formula  symmetry  system  theory  result
NbPt3  I4/mmm  -  r2SCAN  lattice parameter along the a axis 3.939 angstrom; c-axis lattice parameter 8.061 angstrom
HfSn2Se6  R-3  P_Se, 1 out of 24  rVV10  density of states N(E) averaged over approximately E_F ± 0.4 eV 0.379 states/eV per atom
Pt6AuSn  P4/mmm  -  PBEsol  density of states N(E) averaged over approximately E_F ± 0.4 eV 0.884 states/eV per atom
LaCuO3  R-3c  Ni_Cu, 1 out of 8  LDA  density of states N(E) averaged over approximately E_F ± 0.4 eV 0.276 states/eV per atom
CsCrVCl6  P312  -  HSE06  net magnetic moment μ 0.67 Bohr magnetons per atom
FeRh2Se4  P-1  Cr_Fe, 1 out of 4  PET-OMat-S (machine-learned potential)  energy of substitution -0.52 eV
rocksalt NpTe  -  Ta_Np, 1 out of 16  PBEsol  density of states N(E) averaged over approximately E_F ± 0.4 eV 3.182 states/eV per atom; spin polarization P close to the Fermi level 84.78 %; net spin magnetisation per cell 65.79 μ_B; largest local spin magnetic moment μ_spin 3.924 μ_B
MgMnC2O6  R-3  neutral Mg-on-Mn antisite, 40-atom cell  r2SCAN  net spin magnetisation per cell 15 μ_B; largest local spin magnetic moment μ_spin 4.455 μ_B